compound & case & theory & remark & log10 of the site-normalized net reaction rate in s⁻¹ at 150 °C, with competing channels neglected & log10 of the site-normalized net reaction rate in s⁻¹ at 250 °C, with competing channels neglected & log10 of the site-normalized net reaction rate in s⁻¹ at 350 °C, with competing channels neglected & log10 of the site-normalized net reaction rate in s⁻¹ at 450 °C, with competing channels neglected \\
\hline
amorphous SiO₂ surface bearing 4.1 OH groups per nm² & reaction butanal → C4H8O* (in which the surface's O-Si bond parts), cell footprint 1.45 nm², gas pressure set to 10 Pa & transition-state theory on optB88-vdW//r2SCAN+rVV10 & r2SCAN+rVV10 missed its lab check on sticking probabilities; one patch of a glass that a learned potential made; the slab has a lower form; with estimated vibrations & -11.7 & -8.6 & -7.5 & -6.7 \\